| crystal | space group | method | result |
|---|---|---|---|
| GaHfPt | P-62m | r²SCAN | Ga 4p orbital occupancy per atom 2.5; occupied Ga 4p band centre relative to EF -3.64 eV |
| La3Mg2Y | P2/m | r²SCAN | formation energy -0.1 eV/atom |
| Fe4HfMn | F-43m | r²SCAN | zz component of the Hf electric-field-gradient tensor in its principal axis system 0.00 ×10²¹ V/m²; zz component of the Mn electric-field-gradient tensor in its principal axis system 0.00 ×10²¹ V/m²; zz component of the Fe electric-field-gradient tensor in its principal axis system -3.79 ×10²¹ V/m²; electric field gradient asymmetry η at the iron nucleus 0.00 |
| Be2Ce3Si4 | C2/m | r²SCAN | formation energy -0.7 eV/atom |
| BiCl8TlZn2 | R-3 | r²SCAN+rVV10 | ab-plane hole mass 4.8 m_0 |
| AuPd6Zn | C2/m | r²SCAN | C44 70.2 GPa; C55 38.8 GPa; C66 71.6 GPa; C15 -21.5 GPa; C25 -4.8 GPa; C35 24.0 GPa |
| BaOSb2Sc2 | P4/mmm | r²SCAN+rVV10 | Sc–O nearest-neighbor distance 2.18 Å; Sc–Sb nearest-neighbor distance 2.97 Å; Ba–Sb nearest-neighbor distance 3.62 Å |
| Au2F8Sb | C2/m | r²SCAN+rVV10 | ρ 7.10 g/cm³ |
| RbKSe2 | P-62m | r²SCAN+rVV10 | ab-plane hole mass 5.3 m_0; effective hole mass along the crystallographic c axis 0.89 m_0 |
| AmMnO6Te | C2/c | r²SCAN+U | electron effective mass m* 6.40 m_0 |
| GaIrZr | Pnma | r²SCAN | formation energy -0.9 eV/atom |
| Pt3Cu2In | Cmmm | r²SCAN | formation energy -0.3 eV/atom |